Task: estimate the r2SCAN+rVV10 result for an O atom (bonded to C and Si; one of 2 alike) of intact adsorbed SiPh(OMe)3 on dried amorphous SiO2, with strained, exposed Si and 1.4 free OH per nm² (coverage 0.69 per nm²) (remark: one small patch, and a learned potential made the glass; the surface is metastable, as it has a lower form; at best metastable, as a reacted form is lower).
Answer: interatomic distance between bonded O and C atoms 1.43 Å, interatomic distance between bonded O and Si atoms 1.60 Å and Δz above the uppermost heavy atom of the adsorbate-free surface 2.2 Å

Task: estimate the HSE06 on r2SCAN geometries result for an O atom (bonded to 3 Ga; 3.60 Å from the defect) at an O vacancy holding one H (charge -1; as H on metal; the missing O was bonded to 3 Ga; nearest metals Ga at 2.0 Å, Ga at 2.0 Å, Ga at 2.6 Å, Ga at 2.7 Å and Ga at 3.0 Å) in amorphous-phase Ga2O3 (remark: such values missed their lab check; a learned potential made the glass; metals trap two of the electrons).
Answer: oxygen-17 quadrupolar coupling C_Q 4.68 MHz

Task: estimate the r2SCAN+rVV10 on rev-vdW-DF2 geometries result for an ordered monolayer of the thiol C6H6S (R-SH → RS* + H*, R = phenyl, H* on a surface anion) on bare La2O3(0001) in its hexagonal polymorph (areal density 2.99 nm⁻², 2-molecule supercell) (remark: this kind of calculation missed its lab check; such changes were mostly too negative; includes a rearrangement of the surface).
Answer: ΔWF upon coating (vacuum-level offset, band bending not included) 0.29 eV

Q: What does rev-vdW-DF2 give for the band of the symmetric N-C stretch of CH3 bonded to N (one mode per cell) at the reacting site before the step NMe2* + H* → HNMe2 (earlier: HNMe2 dissociates at a bond to H) on bare Rh(111) (1.0 nm² cell) (remark: not checked against measurements)?
A: The per-cell infrared absorption intensity for light polarized normal to the surface is 4.8 km/mol.

Q: What does r²SCAN give for an O atom (bonded to 3 In; 2.79 Å from the defect) at interstitial H (charge +1; as a hydroxyl; nearest metals In at 2.5 Å, In at 2.5 Å, In at 2.7 Å, Ga at 2.7 Å and Ga at 2.7 Å) in a-In-Ga-O (cation ratio In:Ga = 1:2) (remark: such values missed their lab check; a learned potential made the glass)?
A: The oxygen-17 quadrupolar coupling C_Q is 5.27 MHz and the electric-field-gradient (EFG) asymmetry η is 0.51.

Q: What does r2SCAN on HSE06 geometries give for a defect pair of La substituting for Hf and a Cu interstitial (La_Hf–Cu_i) in monoclinic hafnium oxide (charge -1, spin 1/2, about C1 symmetry, nucleus: O with 4 Hf at 2.10 to 2.26 Å, 2.88 Å from the atom with the most spin) (remark: this charge is never the stable one)?
A: The ¹⁷O quadrupole coupling constant is -0.69 MHz and the atomic spin population (Voronoi partitioning) is 0.064 electrons.

Task: estimate the r²SCAN result for N on P's site next to a vacancy of P in zinc-blende GaP (F-43m) (charge +1, C1 symmetry, local vibrational mode: the 2nd highest of 3).
Answer: harmonic wavenumber 466 1/cm, harmonic frequency calculated in the 64-atom host supercell with one k-point 463 1/cm and harmonic LVM frequency (defect nitrogen as ¹⁵N instead of ¹⁴N) 452 1/cm

Q: What does r2SCAN on r2SCAN+rVV10 geometries give for the reaction Si-O + NH3 → Si-NH2 + H-O of one molecule with one Si-O bond in amorphous CaMgSi2O6 (at one 1.7 Å bond picked for a low transition state, with the attacked Si bonded to 5 O, and the leaving O to 2 Si at an angle of 126° to the bond) (remark: barely checked against measurements; a learned potential made the glass; other bonds change too; probably about 0.2 eV too low, to judge by coupled cluster on molecules; the search is unsure in glasses with a metal; includes the molecule's move from another atom, where it may react more easily)?
A: The reaction barrier measured from the molecule's most stable state beside the bond is 0.62 eV.

Q: What does r2SCAN+rVV10 give for a free-standing (001) slab of polar orthorhombic (Pca21) HfO2 with 6 cation layers (polarization along c, 1×2 cell, OH⁻-capped positive face and H⁺-capped negative face with 2 of each per cell, 1 Al replacing Hf with 1 extra H on interstitial sites per 52 Å² cell, dopants in the outermost cation layer of the H⁺-capped face) (remark: not checked against measurements)?
A: The mean bond-vector displacement upon doping in cation plane 1, counted from the positive polarization face is 0.00 Å, the mean bond-vector displacement upon doping in cation plane 2, counted from the positive polarization face is 0.01 Å, the mean bond-vector displacement upon doping in cation plane 3, counted from the positive polarization face is 0.02 Å, the mean bond-vector displacement upon doping in cation plane 4, counted from the positive polarization face is 0.05 Å, the mean bond-vector displacement upon doping in cation plane 5, counted from the positive polarization face is 0.17 Å and the mean bond-vector displacement upon doping in cation plane 6, counted from the positive polarization face is 0.38 Å.

Task: estimate the transition-state theory on RPBE with r2SCAN+rVV10's prefactor result for a single Ag adatom on Cu(110) under 3% of biaxial tension (remark: not checked against measurements).
Answer: single-path hopping rate in the most favorable direction at 25 °C 3.8e+08 s⁻¹, single-path hopping rate in the most favorable direction at 100 °C 2e+09 s⁻¹, single-path hopping rate in the most favorable direction at 250 °C 1.4e+10 s⁻¹ and single-path hopping rate in the most favorable direction at 400 °C 3.9e+10 s⁻¹

Task: estimate the optB88-vdW//rev-vdW-DF2 result for IrCl(CO)3* → IrCl(CO)2* + CO* over IrAl(110) terminated by Al and Ir, H precoverage 7.8 nm⁻² (supercell area of 1.02 nm²) (remark: the same calculation in rev-vdW-DF2 missed its lab check on clean surfaces' barriers; a bond is so stretched that an adsorbate may be little more than its pieces; an adsorbed state may be short-lived; the layer rearranges into a higher form than its reference, and a lower one may exist; further bonds break past the saddle).
Answer: ETS − EIS, with the adsorbed reactant as initial state 0.41 eV

Task: estimate the r²SCAN result for the Cl-F pair (Cl off-centre on a vacant Ru site and F off-centre on a vacant Ru site) in Ru (P63/mmc) (96-site supercell, 2.94 Å apart, on lattice sites 3.79 Å apart, sharing no host neighbours, Cl beside 3 Ru, F beside 3 Ru).
Answer: change in total relaxation volume on association of the two defects 0.1 Å3, maximum host-atom displacement 0.14 Å, partial charge on chlorine from Bader analysis -0.49 e, minimum Cl-Ru distance 2.28 Å, displacement of Cl from the ideal lattice site 0.61 Å and partial charge on fluorine from Bader analysis -0.69 e

Q: What does GGA-PBEsol give for cubic GaSb (gallium antimonide) (F-43m) ([111] tensile deformation with full transverse and shear relaxation)?
A: The tensile stress (true) at 1% extension is 0.94 GPa, the tensile stress (true) at 2.5% extension is 2.32 GPa, the tensile stress (true) at 5% extension is 4.42 GPa, the tensile stress (true) at 7.5% extension is 6.24 GPa, the tensile stress (true) at 10% extension is 7.79 GPa and the tensile stress (true) at 12.5% extension is 8.93 GPa.

Q: What does r²SCAN give for Ag_Si at the CoSi2(111)/β-Si3N4(0001) coincidence interface (Si-terminated CoSi2) (solute coverage 1 atom per 0.49 nm², 4:1 coincidence cell, 0° rotation, Si3N4 strained -1.2% and -1.2%) (remark: this method missed its lab check; an idealized interface, with no sites tried inside the Si3N4; depends on the coverage, as the cell is narrow; the fracture surfaces are metastable)?
A: The change in ideal work of separation per segregant atom, Rice-Wang thermodynamic model, segregant on the CoSi2 fracture surface (negative if embrittling) is -0.69 eV and the ΔW_sep (solute on the CoSi2 fracture surface) is -0.23 J/m^2.

Task: estimate the r2SCAN-D4//ωB97X-D3(BJ) result for the gas-phase reaction SiBr4 + HN(CH3)2 → SiBr3N(CH3)2 + HBr.
Answer: heat of reaction ΔH at 298 K 4.8 kJ/mol

Task: estimate the GGA-PBEsol result for one Cu adatom at the A step of Au(111), the step with a square microfacet.
Answer: adatom energy at the step bottom relative to the terrace -0.774 eV

Q: What does r²SCAN give for an added Mo atom in a-Al2SiO5 (charge q = 0, average of all cells) (remark: a learned potential made the glass; an electronic state is unsure)?
A: The Bader charge of Mo at the transition state of migration is 1.43 e, the N↑ − N↓ at the saddle point of migration is 4 Bohr magnetons, the minimum Mo–neighbour separation at the saddle point of the migration path is 2.09 Å and the strain energy of the amorphous host at the migration saddle point is 8.58 eV.

Task: estimate the PBEsol on HSE06 geometries result for Hg substituting for Mg (Hg_Mg) in MgO (magnesium oxide) (charge -1, spin 1/2, about Oh symmetry, nucleus: Hg with 6 O at 2.36 Å, part of the defect and with the most spin).
Answer: atomic spin population (Voronoi partitioning) 0.262 electrons

Task: estimate the HSE result for vanadium substituting for Sn in rutile tin dioxide (P42/mnm) (charge 0, spin 1/2, about D2h symmetry, nucleus: Sn with 6 O at 2.06 to 2.08 Å, 3.7 Å from the atom with the most spin, mean of 4 alike).
Answer: atomic spin population (Voronoi partitioning) 0.002 electrons, s-orbital spin population in the atom's PAW sphere 0.002 electrons and p-projected spin magnetization within the atom's PAW sphere 0.001 electrons

Task: estimate the r²SCAN result for a defect pair of a F interstitial and a F interstitial (F_i–F_i) in Ge (germanium) (at the measured lattice, charge 0, C2h symmetry, local vibrational mode: the 4th highest of 4, mostly of atoms other than the defect's F and F) (remark: the cell may be too small).
Answer: greater of the fractional contributions to the mode kinetic energy from the 2 Ge neighbours 1.96 Å away from the F of the defect 0.23, lesser of the fractional contributions to the mode kinetic energy from the 2 Ge neighbours 1.96 Å away from the F of the defect 0.23, fraction of the mode's kinetic energy on a nearby Ge atom (larger contribution of 2 such atoms) 0.11, squared amplitude of the normalized mass-weighted eigenvector on a nearby Ge atom (smaller value of 2 such atoms) 0.10, proportion of the vibrational mode's kinetic energy carried by one atom of the defect's fluorine pair 0.04 and modal KE fraction on the other defect F 0.04

Q: What does RPBE ΔSCF on r2SCAN+rVV10 geometries give for a C atom (in C7H9; bonded to 3 C) of the adsorbed product of the step Ru(EtCp)2 → Ru(EtCp)* + EtCp* on Ir(111) surface with a 1/4 ML (2×2) oxygen overlayer in fcc hollow sites (θ = 0.98 nm⁻²) (remark: its lab check passed, but had no case like this; the product may have lower forms)?
A: The C 1s core-level binding energy relative to EF (calibrated against one experimental peak) is 283.51 eV.

Q: What does rev-vdW-DF2 give for substitutional point defect Y_B in an unsupported h-BN monolayer (remark: the electrons may not be bound; the conduction band edge is a weakly bound state; such values missed their lab check)?
A: The (0/1-) CTL below the CBM is 0.38 eV.

Task: estimate the r2SCAN ΔSCF on HSE06 geometries result for an O atom (bonded to 1 Si at 1.62 Å and 1 Sb at 1.98 Å with an angle of 135°; bonded to the added Sb; 1.7 Å into the amorphous SiO2 from the interface) at a Si dangling bond (backed by three O) with Sb in place of the Si (charge 0; 3.0 Å into the amorphous SiO2 from the interface) in a stack of SiO2/Si(001) (remark: atoms' shifts narrowly missed their lab check; one small model of the interface).
Answer: core-level shift (CLS) of O 1s from its mean binding energy inside the pristine (defect-free) amorphous SiO2 -1.52 eV

Q: What does HSE06 on r2SCAN geometries give for interstitial helium atom at a 90° Shockley partial dislocation in cubic Si (silicon) (Fd-3m) (Burgers vector 1/6⟨112⟩, line along ⟨110⟩, glide plane (111), core structure: glide set, with the single-period reconstruction, one defect per 15.4 Å of line) (remark: the same calculation in r2SCAN missed its lab check; the clean core has a lower form, which was corrected for)?
A: The binding energy to the dislocation in charge state 0 (positive = attractive) is 0.38 eV.